Cu₆SeS₂ (P4₁2₁2, tetragonal), element: Cu, temperature: 600, vacancies: 0; PET-MAD, by classical dynamics; log₁₀ of the copper tracer diffusion coefficient D* (or its upper limit) in the pristine crystal at 600 K, from MD with a universal interatomic potential -4.85 cm²/s; log₁₀ σ_ion of Cu (value or upper limit, 600 K, perfect crystal, uMLIP-MD) 0.53 S/cm; Cu diffusion activation energy Ea (defect-free crystal, universal MLIP MD) 0.16 eV
Cu2S (P21), element: Cu, temperature: 600, vacancies: 0; PET-MAD, by classical dynamics; log₁₀ of the copper tracer diffusion coefficient D* (or its upper limit) in the pristine crystal at 600 K, from MD with a universal interatomic potential -4.94 cm²/s; log₁₀ σ_ion of Cu (value or upper limit, 600 K, perfect crystal, uMLIP-MD) 0.50 S/cm; Cu diffusion activation energy Ea (defect-free crystal, universal MLIP MD) 0.18 eV